Simulation summary

crystal & symmetry & case & theory & remark & result \\
\hline
clean W(110) & - & surface W atom (bonded to 10 W, and to 2 C and Hf of the adsorbate; 0.3 Å above the adsorbate-free surface's top heavy atom) beside intact adsorbed HfCp(NMe2)3, surface coverage 0.88 nm⁻² & r2SCAN on r2SCAN+rVV10 geometries & partly dissociated, with a bond stretched by over 18% & Bader charge of W (ground state) 0.33 e; Bader charge of W (with the core hole, counting its charge) -0.27 e \\
bare Mo(110) & - & surface Mo atom (bonded to H and 10 Mo, and to Si of the adsorbate; level with the adsorbate-free surface's top heavy atom; one of 2 alike) beside reacted SiH3 (split into SiH (on Mo) and 2 × H (on Mo)), coverage 0.89 per nm² & r2SCAN+rVV10 & other products may be lower & bond length Mo-H 1.99 Å; shortest bond length Mo-Mo 2.68 Å; longest bond length Mo-Mo 3.28 Å; bond length Mo-Si (to the adsorbate) 2.46 Å \\
hydroxylated alpha-Al$_2$O$_3$(0001) (15.3 bridging OH/nm²) & - & one impact of a neutral 50 eV Ar atom, normal-incidence trajectory, lateral offset 1.44 Å from H (0.8 Å above top) and 0.95 Å from O (at top), T = 0 K, depths from the top host atom (positive into the slab) & r2SCAN molecular dynamics & the total energy wasn't well conserved; one trajectory, not a mean & kinetic energy of the projectile (at 25.1 fs) 21.49 eV; kinetic energy of the projectile (at 32 fs) 17.30 eV; kinetic energy of the projectile (at 114.1 fs) 0.76 eV; kinetic energy of the projectile (at 177.3 fs) 2.36 eV; kinetic energy of the projectile (at 211.5 fs) 2.98 eV; kinetic energy of the projectile (at 260.9 fs) 3.06 eV \\
H-terminated Si(111) (initially one H per surface Si) with 0.9 H atoms per nm² replaced by Br & - & recoil ejection of SiBr from the surface, whole SiBr group kicked along the outward surface normal, 3 Si–Si bonds to the surface, group's Si atom 2.26 Å below the topmost atom, 1.15 nm² cell, 0 K & RPBE on r2SCAN geometries & the same calculation in r2SCAN missed its lab check on differences between elements' cohesive energies & frozen-atom removal energy (to take neutral SiBr far away with every atom frozen) 5.34 eV \\
a-InGaZnO (In:Ga:Zn = 10:1:1) & - & O atom (bonded to 2 In and 1 Ga; 2.63 Å from the defect) at an O vacancy with one H 2.3 Å away (charge -1; as H on metal; the missing O was bonded to 3 In; the metals nearest to the vacant site are In at 1.5 Å, In at 1.9 Å, In at 2.3 Å, In at 3.1 Å and In at 3.5 Å) & DFT-r2SCAN & such values missed their lab check; a learned potential made the glass; it may ionize in a larger cell; metals trap two of the electrons, and in HSE06 such forms are almost never as stable as charge +1 & quadrupole coupling C_Q of ¹⁷O -4.56 MHz; field-gradient asymmetry η 0.65 \\
alpha-quartz GeO$_2$ & - & N-Al pair (N$_{O}$–Al$_{Ge}$), charge 0, spin 1, about C1 symmetry, nucleus: Ge with 3 O at 1.73 Å and 1 N at 1.88 Å, 1.88 Å from the atom with the most spin & DD-PBE0 on HSE06 geometries & the isotropic part lacks core polarization & isotropic ⁷³Ge hyperfine coupling a 14.8 MHz; axial ⁷³Ge hyperfine coupling b (A∥ = a + 2b) 0.55 MHz \\
adsorbed CH$_2$N → adsorbed CH$_2$ + adsorbed N on θ-CuAl$_2$(101) with Al/Cu termination & - & - & harmonic transition-state theory on RPBE//rev-vdW-DF2 & - & log10 of the forward rate constant in s⁻¹ (200 °C) 1.4; log10 of the forward rate constant in s⁻¹ (300 °C) 3.6; log10 of the forward rate constant in s⁻¹ (400 °C) 5.1 \\
MgO & - & Ti-F pair (Ti$_{Mg}$–F$_{O}$), lowest-energy configuration for each charge state & DFT-HSE06 & the pair may not be bound; not checked against measurements & relaxation volume (charge +2, Fermi level at the valence band top) 6.1 Å³; relaxation volume (charge +2, Fermi level at the conduction band bottom) 26.7 Å³ \\
amorphous InGaO_x (In/Ga = 1/2) & - & O atom (bonded to 2 In and 1 Ga; 3.15 Å from the defect) at interstitial H (charge -1; as H on metal; nearest metals In at 1.8 Å, In at 2.0 Å, Ga at 2.7 Å, Ga at 2.9 Å and Ga at 3.0 Å) & LAK on r2SCAN geometries & such values missed their lab check; a learned potential made the glass; usually not the lowest form at this charge & quadrupole coupling C_Q of ¹⁷O 4.78 MHz \\
pristine (010) facet of β-phase Ga$_2$O$_3$ & - & C atom (bonded to O and Mo, and to O of the surface) of intact adsorbed Mo(CO)6, surface coverage 0.73 nm⁻² & r2SCAN ΔSCF on r2SCAN+rVV10 geometries & its lab check passed, but had no case like this; the surface is metastable, as it has a lower form; less sure, as electrons probably drifted into a level that the hole pulls down & core-level C 1s binding energy (from the vacuum level of the adsorbate-free surface, calibrated to one measured line) 293.85 eV \\
ZrHfO$_4$ & Pc & O interstitial (O$_{i}$), polar orthorhombic phase, alternating Hf and Zr (001) layers, charge state -2, C1 symmetry & PBEsol at r2SCAN's lattice & - & mean distance from O to 2 Zr neighbours (for the defect's O) 2.093 Å \\
a free-standing (001) film of 6 cation layers cut from monoclinic (P21/c) Hf0.5Zr0.5O2 & - & Hf and Zr in alternate planes, 2×1 cell, bare, doped with 1 Sr for Hf and 1 O vacancy per 53 Å² cell, dopants in the outermost cation layer at the face with the lower vacuum level before doping & r2SCAN+rVV10 & this method missed its lab check; includes a lasting rearrangement of the host & segregation energy from the film's middle (negative if favorable) -2.473 eV per Sr \\